{"compound": "CuNb₂Si₂", "space_group": "#127", "method": "r²SCAN", "ρ [g/cm3]": 6.89, "ΔE vs. competing phases [meV/atom]": 176, "cohesive energy Ec [eV atom⁻¹]": 5.62, "Fermi-level density of states [per eV per atom]": 0.73}
{"compound": "Zn₃CaO₄", "space_group": "#8", "method": "B3LYP", "calculated smallest direct gap [eV]": 3.26, "ρ [g/cm3]": 4.61, "ΔE vs. competing phases [meV/atom]": 78}
{"compound": "Bi₃TlSi₆O₁₈", "space_group": "#143", "system": "without spin polarization", "method": "r2SCANh", "E_f [eV atom⁻¹]": -2.4}
{"compound": "WC-type HfS", "space_group": "P-6m2", "system": "(20-21) surface", "method": "r²SCAN", "γ_surf [J/m²]": 1.9}
{"compound": "MnCrZr", "space_group": "#6", "method": "r²SCAN", "shear modulus of elasticity [GPa]": 66, "Young's modulus (Y) [GPa]": 158}
{"compound": "Ba3In2O6", "space_group": "I4/mmm", "method": "HSE06", "calculated smallest direct gap [eV]": 2.89, "ρ [g/cm3]": 6.44, "ΔE vs. competing phases [meV/atom]": -7}
{"compound": "zircon-type yttrium chromate(V)", "method": "HSE06", "maximum atomic magnetic moment μ_max [μ_B]": 0.77, "saturation magnetisation μ_0M_s [T]": 0.15, "ferromagnetic stabilization energy relative to the lowest competing magnetic order [meV per magnetic atom]": 1.1}
{"compound": "InAg₇Ba₈Te₈F₈", "space_group": "#119", "method": "r2SCAN+rVV10", "average volume per atom [Å³/atom]": 25}
{"compound": "TiMgN₂", "space_group": "#194", "method": "r²SCAN", "ρ [g/cm3]": 4.25, "cohesive energy Ec [eV atom⁻¹]": 5.36}
{"compound": "potassium metazirconate (K₂ZrO₃)", "space_group": "#62", "method": "r²SCAN", "ε∞ (r2SCAN)": 2.94}
{"compound": "CrTbTeO₆", "space_group": "#163", "system": "neutral Cr vacancy, Cr-rich growth conditions", "method": "r2SCAN+U", "E_form [eV]": 8.9}
{"compound": "orthorhombic CaVO3", "space_group": "Pnma", "system": "(121) surface", "method": "r²SCAN", "γ_surf [J/m²]": 1.1}
{"compound": "Ag₂TlNa₃O₆", "space_group": "#12", "method": "r2SCAN+rVV10", "shear modulus of elasticity [GPa]": 38, "Young's modulus (Y) [GPa]": 99}
{"compound": "Ti₄InN₃", "space_group": "#194", "system": "neutral In vacancy, In-rich growth conditions", "method": "r²SCAN", "E_form [eV]": 1.9}
{"compound": "BaMg2Sb2", "space_group": "P-3m1", "method": "HSE06", "calculated smallest direct gap [eV]": 2.11}
{"compound": "Nd₅Ge₃C", "space_group": "#193", "method": "r²SCAN", "remark": "4f moments left out", "net magnetic moment μ [μB/atom]": 0.0}
{"compound": "double perovskite TaInCa₂O₆", "method": "r²SCAN", "self-trapped hole level depth [eV]": 1.93, "self-trapped hole (STH) binding energy [eV]": 0.69}
{"compound": "Zn₃CuSr₃", "space_group": "#44", "method": "r²SCAN", "mean E_vac for a set of vacancies [eV]": 0.90}
{"compound": "Hf₆N", "space_group": "#162", "method": "PBEsol", "net magnetic moment μ [μB/atom]": 0.0}
{"compound": "PbAs₂O₆", "space_group": "#162", "method": "r²SCAN", "shear modulus of elasticity [GPa]": 62, "Young's modulus (Y) [GPa]": 160}
{"compound": "ZnBeTe2", "space_group": "P-4m2", "method": "derived from HSE06, and from the study of doping limits (r2SCAN+rVV10, against HSE06's band edges)", "Fermi energy range ΔEF between the two doping limits [eV]": 2.51}
{"compound": "TiCu₄S₄", "space_group": "#121", "method": "r2SCANh", "calculated energy band gap [eV]": 2.2}
{"compound": "Ni₂LaCaGe₂", "space_group": "#164", "system": "(0001) slab", "method": "RPBE", "RPBE-calculated nitrogen adsorption energy ΔE_N* [eV]": -0.43}
{"compound": "orthorhombic calcium hafnium oxide", "system": "neutral O vacancy", "method": "PBEsol", "vacancy-induced change in total magnetic moment [μ_B]": 0.00}
{"compound": "L12-ordered Pt₃Co", "system": "(1 1 1) slab", "method": "RPA, on RPBE's structures", "adsorption energy ΔE_ads of H at the random-phase approximation (RPA) level [eV]": -0.49}
{"compound": "Nb2ReB2", "space_group": "P4/mbm", "method": "r²SCAN", "E_f [eV atom⁻¹]": -0.7}
{"compound": "GaCd₂CuSe₄", "space_group": "#121", "system": "start: HSE06", "method": "GW (G0W0@HSE06)", "calculated energy band gap [eV]": 1.3}
{"compound": "Hf₇Sr₂O₁₆", "space_group": "#148", "method": "r²SCAN", "E_f [eV atom⁻¹]": -3.8}
{"compound": "Cd2OTe", "space_group": "I-42d", "system": "Cl on Te's site", "method": "a hydrogen-like model (on r2SCAN's band mass)", "remark": "a hydrogen-like estimate", "depth of the donor charge transition level from the CBM [eV]": 0.01, "deepest defect level measured from the nearest band edge [eV]": 0.01}
{"compound": "Tc₂MoB", "space_group": "#63", "system": "(1 3 1) slab", "method": "r²SCAN", "work function φ [eV]": 4.5}
{"compound": "InZnKSe₃", "space_group": "#63", "method": "r²SCAN", "average volume per atom [Å³/atom]": 27}
{"compound": "MgTbSb", "space_group": "#139", "method": "r2SCAN+rVV10", "average volume per atom [Å³/atom]": 25}